Simulation summary

LAK on r2SCAN geometries run on InGaZnO4 (amorphous, low density, 5.53 g/cm³), O atom (bonded to 2 In and 1 Ga at 1.89 to 2.20 Å), pristine, quenched model 1 (remark: such values missed their lab check; a learned potential made the glass) finished: quadrupole coupling C_Q of ¹⁷O = 5.01 MHz